Calculated properties

PdPtBa$_{2}$, thin film exposing the (100) face, about 11 Å thick (on the ordered crystal's own axes), with Au for the outermost Pd by HSE06 hybrid DFT => calculated energy band gap 0.00 eV
IrRuCaSi$_{2}$(100) surface [I$\bar{4}$m2, tetragonal], 8.2 Å film by v2-sregTM => work function Φ 4.32 eV